DFT results

We ran HSE06 on HgMg3S4 [Cmmm, No. 65] (+3.6% shear strain between [100] and [010]) and found that its lowest q = 0 optical phonon frequency ν_opt (minus sign if imaginary) is 61.75 cm-1.